Calculated properties

PtNiGe2 (Pmc21) / GGA-PBE / formation energy -0.39 eV/atom
Hg2Zn2Se2TeS (P3m1), superlattice with a 1 + 1 repeat / GGA-PBEsol / formation energy -0.36 eV/atom
ordered CuCl0.5Br0.5 (Pmc21) / PBE+D3 (remark: doubtful: it includes the strain energy of another functional's geometry) / formation energy -0.35 eV/atom
Ti2Ni2SiGe (R3m), superlattice with a 1 + 1 repeat / GGA-PBEsol / formation energy -0.78 eV/atom
NaLiZn3Te4 (P-43m), 1 + 1 superlattice / LDA / formation energy -0.51 eV/atom
Mg3Zn3S4Se2 (R3), superlattice with a 1 + 1 repeat / GGA-PBE (remark: doubtful: it includes the strain energy of another functional's geometry) / formation energy -1.04 eV/atom
Hf3Zr3C2N2 (R-3), 2 + 2 superlattice / GGA-PBEsol / formation energy -1.16 eV/atom
Ruddlesden–Popper Li2SrNb2O7 (I4/mmm) / GGA-PBEsol / formation energy -2.79 eV/atom
MnCrRhCo (P4/mmm), superlattice with a 2 + 2 repeat / GGA-PBEsol / formation energy 0.11 eV/atom
zirconium disulfide, atomically thin sheet / SevenNet-0+D3(BJ) (machine-learned potential) / formation energy -1.51 eV/atom
ordered WGe0.25Si1.75 (Imm2) / GGA-PBEsol / formation energy -0.38 eV/atom
Ge2SbScSe5, sheet / r2SCAN+rVV10 (remark: doubtful: it includes the strain energy of another functional's geometry) / formation energy -0.65 eV/atom
ZrTaMo (Cmmm), 1 + 1 superlattice / RPBE (remark: doubtful: it includes the strain energy of another functional's geometry) / formation energy 0.08 eV/atom
ordered Ga0.5Al0.5Sb (P-4m2) / GGA-PBEsol (remark: doubtful: it includes the strain energy of another functional's geometry) / formation energy -0.12 eV/atom
Mn2Fe2CoNi (P4mm), 2 + 2 superlattice / PET-OMat-S (machine-learned potential) / formation energy 0.06 eV/atom
ordered GaTe0.5Se0.5, atomically thin sheet / LDA / formation energy -0.36 eV/atom